DFT results

CuAu3 (I4/mmm, #139)
functional: r²SCAN
calculated energy band gap: 0.0 eV
observed: CuAu3 (ordered L1_2, Pm-3m): band gap 0 eV (metallic, no gap)